Calculated properties

Formula, Space group, Case, Functional, Remark, Result
Ba₃Pb₄Zn₂, "C2/m, No. 12", -, PET-OMAD-S (machine-learned potential), -, bulk modulus 28 GPa
Cu₂MgZn₁₀, "P1̄, No. 2", "gold incorporated on the copper sublattice (Au_{Cu}) (site 2 of 2), 1 in 4", BEEF-vdW, doubtful: it includes the strain energy of another functional's geometry, substitution energy -0.1 eV
Mo2SSe2Te, -, "P substituting for Se (site 2 of 2) in a sheet, 1 in 12", r2SCAN, doubtful, electron affinity 4.6 eV
Ga2SSe2, Cm, -, PET-OMat-S+D3(BJ) (machine-learned potential), -, lowest optical phonon at the zone centre (negative if imaginary) 54.97 cm⁻¹
CaYZn₄, "Immm, No. 71", -, PBEsol, -, formation energy -0.3 eV/atom
AgCaLaTe₃(110) surface, "P2₁/m, No. 11", 7.7 Å film, LDA, -, ionization potential 4.7 eV
ordered Sn₀.₈Ge₀.₂Se₂, "C2/m, No. 12", "two-dimensional (2D) nanosheet, 2 layers", HSE03, -, ionization potential 6.3 eV
MgRh2Si, Cmcm, "(001) surface, 17.5 Å film", r²SCAN+rVV10, -, theoretical band gap 0.0 eV
BaO₆RhSb, "P312, No. 149", -, TASK, -, largest spin moment on one atom 1.148 μB
Rh3Pt, P63/mmc, -, r2SCAN, -, volume 14 Å³/atom
Ti2IrCo2PtAl2, P-4m2, -, PET-OMat-S (machine-learned potential), -, volume 14 Å³/atom
CdNaRbSe₂, "Cccm, No. 66", -, LDA, doubtful: it includes the strain energy of another functional's geometry, formation energy -0.9 eV/atom